DFT results

| Compound | Symmetry | System | Method | Remark | Isotropic ¹¹B hyperfine coupling a [MHz] | Axial ¹¹B hyperfine coupling b (A∥ = a + 2b) [MHz] |
|---|---|---|---|---|---|---|
| BN | F-43m | C on N's site next to O on N's site, charge +1, spin 1/2, about C1 symmetry, nucleus: B with 3 N at 1.56 to 1.59 Å and 1 C at 1.57 Å, 1.57 Å from the atom with the most spin | hybrid DFT (HSE06) | in a test radical the isotropic part was over 25% off the all-electron value | -11.0 | 2.17 |